DFT results

According to HSE06+D3(BJ), interstitial H near the interface of amorphous HfO2 on monolayer WSe2 (0.3 Å into the monolayer WSe2 from interface 2, bonded to 1 O at charge +1, bonded to 1 Se at charge -1) (remark: one site in one model; this method missed its lab check) has an isotropic W-183 hyperfine coupling of the atom with the most spin (charge state 0) of 23.9 MHz.
According to HSE06+D3(BJ), an S vacancy plus H close to the interface between amorphous HfO2 and a WS2 monolayer (z = 1.5 Å into the WS2 monolayer, with z = 0 at interface 1) (remark: one site in one model; the passivant doesn't stay bonded at the defect; its depth differs with its charge; this method missed its lab check) has an isotropic W-183 hyperfine coupling of the atom with the most spin (charge state 0) of -10.1 MHz.